DFT-r2SCAN gives Ca2PtIn6 [P-3m1] (remark: metallic, and in good metals electrons carry most of the heat) a ratio of bulk to shear moduli (K/G) of 3.85, a speed of longitudinal sound waves of 3.27 km s⁻¹, a speed of sound (transverse waves) of 1.44 km s⁻¹, a mean sound velocity vm of 1.62 km s⁻¹, a Debye temp. of 166 K and a minimum phonon thermal conductivity of 0.40 W/m-K. DFT-r2SCAN predicts that RuPd2In3 [P4/mmm] (remark: metallic, and in good metals electrons carry most of the heat) has a ratio of bulk to shear moduli (K/G) of 2.90, a speed of longitudinal sound waves of 4.50 km s⁻¹, a speed of sound (transverse waves) of 2.19 km s⁻¹, a mean sound velocity vm of 2.46 km s⁻¹, a Debye temp. of 284 K and a minimum phonon thermal conductivity of 0.74 W/m-K.